Simulation summary

Compound; Functional; Remark; Thermodynamic threshold (T = 0 K) [eV]
gas-phase dissociative ionization e⁻ + GaHMe → GaH⁺ + CH3 + 2 e⁻; ωB97M-V//ωB97X-D3(BJ); not checked against measurements; 9.88
gas-phase negative ion formation via e⁻ + GaFBr → GaBr + F⁻; ωB97M-V//ωB97X-D3(BJ); not checked against measurements; -0.25